PBE0@PBE predicts that Si2GeO6 (C2, No. 5) (+1.5% axial strain in the [100] direction) has a calculated smallest valence-to-conduction band gap at the same k-point of 7.426 eV. GW (G0W0 from PBE) gives GaAlB2N4 (Amm2, No. 38) (-1% axial strain in the [100] direction) a calculated VBM–CBM gap of 4.23 eV. PET-OMat-S (machine-learned potential) predicts that CrMnPBi (P3m1) has a wavenumber of the lowest-lying optical phonon at the Brillouin zone centre (negative if imaginary) of 89.78 1/cm. LDA predicts that Ge2STe (Cm, No. 8) has a V/N of 22.3 A^3/atom. PBE predicts that InGa3O6 (Cm, No. 8) has a formation energy of -1.64 eV atom⁻¹. PBEsol predicts that Li4RuIrO6 (C2, No. 5) has a magnetic moment of 0.25 μB/atom. PBEsol gives Na4RuIrO6 (C2, No. 5) (at 6 GPa) a maximum site-projected spin moment of 1.149 μ_B. SevenNet-0 (machine-learned potential) predicts that ScSn2BiO6 (Amm2) has a formation energy of -1.64 eV atom⁻¹. CHGNet 0.3.0 (machine-learned potential) gives ScTaPd6 (P4/mmm, No. 123) (+1.5% axial strain in the [001] direction) a ΔE vs. the undeformed cell of 0.569 meV per atom and an axial stress under uniaxial loading (tensile positive) of 0.759 GPa. PBE predicts that HfZrGe2O8 (I-4, No. 82) ((001)-plane biaxial strain: +2%, cell clamped out of plane) (remark: doubtful) has a hole effective mass (harmonic mean over directions) of 4.828 m0 and a ΔE vs. the undeformed cell of 12.93 meV per atom. SevenNet-0 (machine-learned potential) predicts that CdSnSeTe (Ima2, No. 46) has a V/N of 29.8 A^3/atom. PBE+D3(BJ) predicts that BiSb5Te6 (P3m1, No. 156) has a unit cell dimension a of 4.317 Å, a lattice parameter c of 23.43 Å, a theoretical density of 6.954 g/cm3, a ⟨dNN⟩ of 3.032 Å, a shortest bond length from Te to its first coordination sphere of 3.011 Å and a longest Te bond length in the first coordination shell of 3.399 Å. PBEsol predicts that Cs2YAsSe (P-6m2) (+2.4% uniaxial strain along [11-20], other dimensions held) has a ⟨dNN⟩ of 3.134 Å, a shortest bond length from As to its first coordination sphere of 2.760 Å and a longest As bond length in the first coordination shell of 2.764 Å. PBE gives PbLa2ZrO6 (I-42m, No. 121) (remark: doubtful) an effective mass of electrons of 1.77 m0. r2SCAN predicts that Na3NbO8 (I-42m, No. 121) (remark: doubtful) has a hole effective mass (harmonic mean over directions) of 5.919 m0. LDA predicts that FeCo2Ni3 (P2/m) (+1.5% biaxial strain in the (001) plane) has a longest Co bond length in the first coordination shell of 2.488 Å and an out-of-plane strain normal to (001) of -0.837 %.